Within PBEsol, ScGaO3 [P63/mmc] is found to have a total energy with respect to the C2/m structure of -66.04 meV atom⁻¹.
HfZrO4 [Cmmm] was studied in WC (remark: doubtful: it includes the strain energy of another functional's geometry), where its total energy with respect to the C2/m structure equals 12.80 meV atom⁻¹.
trigonal elemental selenium was studied in r²SCAN+D3(BJ), where its total energy with respect to the C2/m structure equals -192.5 meV atom⁻¹.
Mg3ZnO4 [Cmmm] was studied in r²SCAN (remark: doubtful: it includes the strain energy of another functional's geometry), where its total energy with respect to the C2/m structure equals 0.74 meV atom⁻¹.
Within AM05, NbO₂ (niobium(IV) oxide) [I4₁/amd] (remark: doubtful: it includes the strain energy of another functional's geometry) is found to have a total energy with respect to the C2/m structure of -2.09 meV atom⁻¹.
BiS2 [P63/mmc] was studied in LDA (remark: doubtful: it includes the strain energy of another functional's geometry), where its total energy with respect to the C2/m structure equals 357.9 meV atom⁻¹.
Within PBE, alpha-Ga2O3 [R-3c] (remark: doubtful: it includes the strain energy of another functional's geometry) is found to have a total energy with respect to the C2/m structure of -23.99 meV atom⁻¹.
Within LDA (VWN), BiI [P63/mmc] (remark: doubtful: it includes the strain energy of another functional's geometry) is found to have a total energy with respect to the C2/m structure of 686.4 meV atom⁻¹.
BiSe₂ (bismuth diselenide) [P6₃/mmc] was studied in PBE (remark: doubtful: it includes the strain energy of another functional's geometry), where its total energy with respect to the C2/m structure equals 239.7 meV atom⁻¹.
ilmenite-type LN [R3̄] was studied in WC (remark: doubtful: it includes the strain energy of another functional's geometry), where its total energy with respect to the C2/m structure equals -22.90 meV atom⁻¹.
Mn₂P₂O₇ (manganous pyrophosphate) [P2₁/c] was studied in r²SCAN (remark: not the ground state; doubtful: it includes the strain energy of another functional's geometry), where its total energy with respect to the C2/m structure equals -0.43 meV atom⁻¹.
rutile-type zirconium oxide [P4₂/mnm] was studied in MACE-MPA-0 (machine-learned potential), where its total energy with respect to the C2/m structure equals -4.07 meV atom⁻¹.
Within EAM (force field), khatyrkite (Al₂Cu) is found to have a total energy with respect to the C2/m structure of 96.63 meV atom⁻¹.
InGa [Pm-3m] was studied in PET-OMat-S (machine-learned potential), where its total energy with respect to the C2/m structure equals 5.14 meV atom⁻¹.
Within r²SCAN, LiAsSe₂ [C2/m] (starting from the P1̄ structure) (remark: doubtful: it includes the strain energy of another functional's geometry) is found to have a total energy with respect to the C2/m structure of -0.05 meV atom⁻¹.
Within PET-OMat-S (machine-learned potential), AuIn₃ [I4/mmm] (remark: doubtful) is found to have a total energy with respect to the C2/m structure of 75.25 meV atom⁻¹.
NaIn [Fd3̄m] was studied in MACE-MPA-0 (machine-learned potential), where its total energy with respect to the C2/m structure equals -47.37 meV atom⁻¹.
Within PBE, Al₂O₃ (aluminium oxide) [R3m] (remark: doubtful: it includes the strain energy of another functional's geometry) is found to have a total energy with respect to the C2/m structure of 81.51 meV atom⁻¹.
simple cubic Bi [Pm-3m] was studied in LDA (remark: doubtful: it includes the strain energy of another functional's geometry), where its total energy with respect to the C2/m structure equals 4.13 meV atom⁻¹.
Within PBEsol, AlTaO₄ (aluminium tantalate) [I4₁md] is found to have a total energy with respect to the C2/m structure of 36.20 meV atom⁻¹.
AlCu [R3̄m] was studied in PBEsol (remark: doubtful: it includes the strain energy of another functional's geometry), where its total energy with respect to the C2/m structure equals 113.6 meV atom⁻¹.
InTe (indium(II) telluride) [P6̄m2] was studied in PET-OMat-S+D3(BJ) (machine-learned potential), where its total energy with respect to the C2/m structure equals 9.87 meV atom⁻¹.
Ta₂O₅ (tantalum(V) oxide) [I4/mmm] was studied in MS2 (remark: doubtful: it includes the strain energy of another functional's geometry), where its total energy with respect to the C2/m structure equals 132.5 meV atom⁻¹.
Within LDA, PbSnS₂ [Pmc2₁] (remark: doubtful: it includes the strain energy of another functional's geometry) is found to have a total energy with respect to the C2/m structure of -8.19 meV atom⁻¹.